## gaseous YMe2⁻, singlet, anion of: dimethylyttrium
ωB97X-D3(BJ) results
center–ligand internuclear distance R(Y–C): 2.372 Å
θ(C–Y–C): 116 °

## gaseous Y(vinyl)Cl2
PBE0-D3(BJ) results
interatomic distance between the central yttrium atom and the carbon atom of the ligand: 2.265 Å
interatomic distance between the central yttrium atom and the chlorine atom of the ligand: 2.453 Å
partial charge on the central Y from IAO population analysis: 1.27 e
q$_{Bader}$(Y), central atom: 2.10 e